First-principles data

| crystal | space group | system | method | G-modulus [GPa] | elastic modulus [GPa] |
|---|---|---|---|---|---|
| BaB$_{2}$S$_{4}$ | Cc | - | r2SCAN meta-GGA | 17 | 44 |
| Mo$_{2}$Ni$_{3}$Ge | P6$_{3}$/mmc | without spin polarization | r2SCAN meta-GGA | 126 | 325 |
| Ca$_{3}$Si$_{4}$ | P6$_{3}$/m | - | r2SCAN meta-GGA | 44.2 | 107 |
| Hf$_{2}$ZrGeO$_{8}$ | I$\bar{4}$2m | - | r2SCAN+rVV10 | 52 | 146 |